Crystal & Space group & Method & ΔH$_f$ [eV atom⁻¹] & experimental value \\
\hline
orthorhombic manganese(II) oxide (MnO) & Pmn2$_1$ & r2SCAN+U & -1.92 & MnO (manganosite, Fm-3m): formation enthalpy = -385.22 kJ/mol, or -1.9963 eV/atom (298 K, calorimetry) \\
tetragonal dizirconium silicide (Zr$_2$Si) & I4/mcm & PBE & -0.79 & formation enthalpy = -50 kcal/mol (CuAl2 type, 298 K) \\